First-principles data

Crystal  Symmetry  Method  Remark  Enthalpy of mixing ΔH_mix from the Cmc21 end members Al4CO4 and Al4CS4 [meV/atom]
Al8C2S7O  Cm  PBEsol  doubtful: the cell and its end members may not have kept one structure  69.09
Al4CS2O2  Cmc21  r2SCAN+rVV10  doubtful: the cell and its end members may not have kept one structure  116.6